indium at a Σ = 17 (410)[001] symmetrical tilt boundary in an fcc copper bicrystal (substituting on the most compressed Cu site, one solute atom per 0.79 nm²) was studied in r2SCAN meta-GGA (remark: this method missed its lab check), where its energy of the segregated solute minus that of the solute on a substitutional site in bulk Cu equals 0.38 eV.